{"compound": "Au₄Y₅La", "space_group": "P4/mmm", "method": "DFT-r2SCAN", "shear modulus G [GPa]": 29.9, "E [GPa]": 77.4, "Poisson's ratio (μ)": 0.29, "ρ [g/cm^3]": 8.87, "bulk modulus −V(∂P/∂V) [GPa]": 62.1, "A^U": 0.06}
{"compound": "EuNi5P3", "space_group": "Cmcm", "method": "DFT-r2SCAN", "shear modulus G [GPa]": 77.5, "E [GPa]": 201, "Poisson's ratio (μ)": 0.30, "ρ [g/cm^3]": 7.55, "bulk modulus −V(∂P/∂V) [GPa]": 163, "A^U": 0.21}